Calculated properties

compound  space group  case  method  calculated smallest direct gap [eV]
AlB2N4Y  R3m  -  vdW-DF-C09  1.915
Hf3Se5Te  -  sheet, -1.6% uniaxial strain along a shortest lattice vector  HSE06@PBE  2.037